Simulation summary

r2SCAN+rVV10 gives Sb2Te(0001) [P-3m1] covered by Cu(111) [Fm-3m] an ideal work of separation of 1.38 J m-2, a shortest interfacial contact distance of 2.66 Å and a contact potential difference V_CPD of 0.644 eV.